DFT results

HSE06 on r²SCAN geometries predicts that an In atom (bonded to 6 O; 2.30 Å from the defect) at interstitial H (charge -1; as a hydroxyl; nearest metals In at 2.3 Å, Zn at 2.4 Å, Zn at 2.6 Å, In at 2.7 Å and Zn at 2.7 Å) in non-crystalline In-Zn oxide of metal composition In:Zn = 1:3 (remark: such values missed their lab check, which had only other elements; a learned potential made the glass; it may ionize in a larger cell; metals trap two of the electrons, and in HSE06 such forms are almost never as stable as charge +1) has a quadrupole coupling C_Q of ¹¹⁵In of -89 MHz.
DD-PBE0 on HSE06 geometries gives the Zn-Zn pair (ZnSi–ZnSi) in diamond cubic elemental silicon (paramagnetic S = 1/2 center, net charge -1, roughly C2h geometry) (remark: probably depends on the cell's size) a net spin on all the Si atoms of 0.89 electrons and a net spin on all the Zn atoms of 0.11 electrons.
rev-vdW-DF2 gives the γ-TiAl(110) slab with one Hf-for-Al substitution 2.7 Å from its Al-terminated surface (indexed on the four-atom unit cell) a height of Hf above the clean surface's top atoms of -2.67 Å, a displacement of Hf from the lattice site of 0.07 Å, a distance from Hf to the nearest Al of 2.83 Å, a distance from Hf to the nearest Ti of 2.86 Å, a Bader charge of Hf of -0.05 e and a largest displacement of a host atom of 0.16 Å.
ωB97M-V//ωB97X-D3(BJ) gives the gas-phase dissociation CH2=C=O → CO + CH2 (parent molecule: ketene) (remark: not checked against measurements) a bond dissociation energy at 0 K of 3.41 eV.
DFT (r2SCAN) predicts that an O atom (neighbours Ga at 1.83 Å (which has 4 O), In at 2.07 Å (5 O), Zn at 2.31 Å (5 O); 2.54 Å from the defect) at interstitial H (charge -1; as H on metal; nearest metals Zn at 1.6 Å, Zn at 1.8 Å, Ga at 2.8 Å, Ga at 3.0 Å and In at 3.1 Å) in a-InGaZnO4 (cooling rate 3 K/ps) (remark: such values missed their lab check; a learned potential made the glass; usually not the lowest form at this charge) has a quadrupole coupling C_Q of ¹⁷O of -4.82 MHz and a field-gradient asymmetry η of 0.86.
RPBE gives Pt on a lattice site (PtAg) in fcc elemental silver (remark: the same calculation in PBEsol missed its lab check) a relaxation volume of -4.6 Å³, a slope of the formation energy with tensile biaxial strain in the (111) plane of 24 meV/% and a slope of the formation energy with tensile strain under uniaxial stress along [100] of 3 meV/%.
TASK predicts that O vacancy near the amorphous La2O3/amorphous HfO2 interface (3.5 Å from interface 2 in a-La2O3, coordinated by 4 La) (remark: one site in one model; a nearby site is lower; a lower state of another sort isn't counted; includes a wider rearrangement of the stack; not converged with the cell's size; a lower structure may be missing; the same calculation in HSE06 missed its lab check) has an effective correlation energy U (charge +1) of 1.27 eV.
scalar-relativistic Hartree-Fock gives a two-atom system of uncharged Nb and Rh in free space (lowest-energy state found, with respect to the isolated atoms) (remark: not checked against measurements) an interaction energy (0.3 Å apart) of 10914.6 eV, an interaction energy (0.35 Å apart) of 7469.7 eV, an interaction energy (0.4 Å apart) of 5242.7 eV, an interaction energy (0.45 Å apart) of 3685.6 eV, an interaction energy (0.5 Å apart) of 2672.8 eV and an interaction energy (0.6 Å apart) of 1518.5 eV.
transition-state theory on r²SCAN+rVV10 predicts that the reaction O-H* + Ru(tmm)(CO)3 → O-Ru(CO)3(tmm·H)* (Ru(tmm)(CO)3 = tricarbonyl(trimethylenemethane)ruthenium) at a full inhibitor layer of aniline (bound by aniline + OH* → C6H6N* + H2O; 2.7 per nm²) on amorphous TiO2 with 4.1×10¹⁴ OH/cm² (lateral cell area 1.46 nm², under 10 Pa of gas) (remark: not checked against measurements; an unconfirmed saddle; one patch of a glass that a learned potential made; other bonds change too; with estimated vibrations) has a log10 of the net rate per site in s⁻¹, ignoring competing reactions (150 °C) of -9.2, a log10 of the net rate per site in s⁻¹, ignoring competing reactions (250 °C) of -7.7 and a log10 of the net rate per site in s⁻¹, ignoring competing reactions (350 °C) of -6.7.
transition-state theory on HSE06-D3(BJ)//r²SCAN+rVV10 predicts that the reaction N-H* + Ru(EtCp)2 → N-Ru(EtCp)* + EtCpH (Ru(EtCp)2 = bis(ethylcyclopentadienyl)ruthenium) at a full inhibitor layer of pivalic acid (bound by tBuCOOH + NH2* → C5H9O2* + NH3; 3.4 per nm²) on amorphous Si3N4 with 4.3 NH2 and 4.3 NH per nm² (1.16 nm² cell, gas at 10 Pa) (remark: not checked against measurements; a structure isn't fully relaxed; from a constrained structure, not a true saddle; its edge-sharing tetrahedra may be unusually reactive; one patch of a glass that a learned potential made; the slab has a lower form; with estimated vibrations) has a log10 of the rate constant of the reaction from the adsorbed state in s⁻¹ (250 °C) of -84.5.
transition-state theory on ωB97M-V//r²SCAN+rVV10 gives the reaction O-H* + HfCp2Me2 → O-Hf(C5H5)Me2* + CpH (HfCp2Me2 = bis(cyclopentadienyl)dimethylhafnium) at a full inhibitor layer of acetic acid (bound by AcOH + OH* → C2H3O2* + H2O; 6.7 per nm²), less one molecule per cell, on amorphous HfO2 with 6.7 OH per nm² (1.19 nm² cell, gas at 10 Pa) (remark: not checked against measurements; a surface atom is drawn up, over an unknown barrier; from a constrained structure, not a true saddle; one patch of a glass that a learned potential made; with estimated vibrations) a log10 of the net rate per site in s⁻¹, ignoring competing reactions (150 °C) of -23.6, a log10 of the net rate per site in s⁻¹, ignoring competing reactions (250 °C) of -19.6 and a log10 of the net rate per site in s⁻¹, ignoring competing reactions (350 °C) of -16.9.
HSE06 (relaxed in HSE06) predicts that the N-for-O substitution in amorphous In-Zn oxide with 2 In to every 1 Zn (4-fold O site, pre-defect distances 1.96/2.04 Å to Zn and 2.13/2.20 Å to In) (remark: a learned potential made the glass; not checked against measurements, and a related check on crystals missed; one site in one model) has an effective correlation energy U of -0.16 eV.